When a surface Hf atom (bonded to 6 O, and to O of the adsorbate; 3.9 Å below the adsorbate-free surface's top heavy atom) beside intact adsorbed HCOOH on amorphous HfO2 surface at a coverage of 6.7 F atoms per nm² (surface concentration Γ = 0.84 nm⁻²) is calculated with HSE06 ΔSCF on r2SCAN+rVV10 geometries (remark: its lab check passed, but had no case like this; one small patch, and a learned potential made the glass; the surface is metastable, as it has a lower form; at best metastable, as a reacted form is lower; a bond of the surface opens; less sure for a transition metal in a compound), the core-level Hf 4f7/2 binding-energy shift (relative to the substrate's own line) is 0.58 eV.

We ran transition-state theory with Eckart tunneling on PW6B95-D3(BJ)//ωB97X-D3(BJ) on the gas-phase protolysis Ti(CH3)2Cp2 + N2H4 → Ti(NH2NH)(CH3)2Cp + CpH (remark: the same calculation in ωB97M-V missed its lab check on rates) and found that its log10 of the rate constant in cm³ molecule⁻¹ s⁻¹ (100 °C, high-pressure limit) is -27.4, its log10 of the rate constant in cm³ molecule⁻¹ s⁻¹ (200 °C, high-pressure limit) is -24.6, its log10 of the rate constant in cm³ molecule⁻¹ s⁻¹ (300 °C, high-pressure limit) is -22.8 and its log10 of the rate constant in cm³ molecule⁻¹ s⁻¹ (400 °C, high-pressure limit) is -21.4.

When N_Ge–N_Ge in α-Ge (at the measured lattice, charge 0, D3d symmetry, local vibrational mode: the highest of 3, shared by the defect's N and N, 2-fold degenerate) is calculated with RPBE (remark: the cell may be too small), the harmonic wavenumber (64-site cell, one k-point) is 570 cm-1.

When the surface reaction Si3H8_ad → SiH3SiH2SiH2_ad + H_ad on Si-terminated MoSi2(112) (tetragonal phase) in the presence of 5.6 coadsorbed I per nm² (slab cell with a surface area of 1.24 nm²) is calculated with RPBE//rev-vdW-DF2 (remark: the surface itself rearranges; the barrier may be far too high, as the path may not begin at the reactant's lowest pose; the layer rearranges into a higher form than its reference, and a lower one may exist; the search may have missed a lower arrangement of the layer; the reactant is unbound in this method, so this means little), the activation barrier from the adsorbed reactant is 2.02 eV.